DFT results

DFT (LDA) predicts that the (100) BiTeU surface [P4/nmm, tetragonal] (10.9 Å thick) (remark: doubtful: it includes the strain energy of another functional's geometry) has a specific surface energy of 0.9 J/m^2.

hybrid DFT (HSE06) predicts that the (11-20) surface of Mg2Cd3SeTe4 [R3m] (9.0 Å film) has a specific surface energy of 0.3 J/m^2.

hybrid DFT (HSE06) predicts that the (101) La3SrZn2 surface [P4/mmm, tetragonal] (14.5 Å thick) (remark: doubtful: it includes the strain energy of another functional's geometry) has a specific surface energy of 0.8 J/m^2.

DFT (PBEsol) gives the (11-20) surface of PdSnSe2 [R-3m] (3.9 Å film) a specific surface energy of 0.4 J/m^2.

PET-OMAD-S (machine-learned potential) predicts that the (110) surface of CaZrIr2 [P4/mmm] (4.5 Å film) has a specific surface energy of 1.4 J/m^2.

DFT (r2SCAN) predicts that the (010) BaCd2Cs2O4 surface [C2/m, monoclinic] (5.9 Å thick) has a specific surface energy of 0.5 J/m^2.

DFT (LDA) gives the (101) L10 PtV surface (11.0 Å thick) (remark: doubtful: it includes the strain energy of another functional's geometry) a specific surface energy of 2.8 J/m^2.

DFT (PBEsol) gives the (100) surface of Mg6CuZn [I4/mmm] (11.0 Å film) a specific surface energy of 0.8 J/m^2.

SCAN predicts that the (100) Ba4BrSbTe2 surface [I4/mmm, tetragonal] (13.8 Å thick) (remark: doubtful: it includes the strain energy of another functional's geometry) has a specific surface energy of 0.3 J/m^2.

MS-PBEl gives the (100) surface of LaScIn [P4/nmm] (9.4 Å film) (remark: doubtful: it includes the strain energy of another functional's geometry) a specific surface energy of 1.0 J/m^2.

DFT (PBEsol) predicts that the (11-20) surface of Sc3O [P6322] (8.4 Å film) has a specific surface energy of 1.6 J/m^2.

PET-OMAD-S (machine-learned potential) predicts that the (100) AsBaBiCaCd surface [Cmc21, orthorhombic] (4.6 Å thick) has a specific surface energy of 0.6 J/m^2.

DFT (LDA) gives the (100) surface of TiAu4 [I4/m] (9.7 Å film) (remark: doubtful: it includes the strain energy of another functional's geometry) a specific surface energy of 2.0 J/m^2.

DFT (PBEsol) gives the (100) Al3CoRu2 surface [P4/nmm, tetragonal] (10.4 Å thick) a specific surface energy of 2.5 J/m^2.

optB86b-vdW gives the (110) BaS4Ti surface [C2/c, monoclinic] (12.7 Å thick) (remark: doubtful: it includes the strain energy of another functional's geometry) a specific surface energy of 0.4 J/m^2.

BLYP gives the (001) surface of RhCo [I41/amd] (12.9 Å film) (remark: doubtful: it includes the strain energy of another functional's geometry) a specific surface energy of 1.8 J/m^2.

PET-MAD-S 1.6 (machine-learned potential) gives the (110) CaCuGaLa surface [F-43m, cubic] (7.7 Å thick) a specific surface energy of 0.8 J/m^2.

DFT (LDA) gives the (010) Al3AsB2P4 surface [Cm, monoclinic] (7.1 Å thick) (remark: doubtful: it includes the strain energy of another functional's geometry) a specific surface energy of 1.0 J/m^2.

DFT (PBEsol) gives the (100) Au2BaGaMg surface [I-4m2, tetragonal] (6.6 Å thick) a specific surface energy of 0.8 J/m^2.

DFT (PBEsol) gives the (10-10) PdSc6Si2 surface [P-62m, hexagonal] (6.3 Å thick) a specific surface energy of 1.4 J/m^2.

PET-OMat-S (machine-learned potential) predicts that the (001) surface of NbW3Mo2 [Imma] (9.0 Å film) has a specific surface energy of 2.9 J/m^2.

PET-MAD-S 1.6 (machine-learned potential) predicts that the (110) ordered Sr0.5Ca0.5Ag surface [P4/mmm, tetragonal] (8.0 Å thick) has a specific surface energy of 0.6 J/m^2.

DFT (r2SCAN) gives the (001) O3Pb2 surface [P21/c, monoclinic] (10.8 Å thick) a specific surface energy of 0.7 J/m^2.

DFT (r2SCAN) predicts that the (100) Sb2Sr2Zn surface [Cmc21, orthorhombic] (6.9 Å thick) has a specific surface energy of 0.8 J/m^2.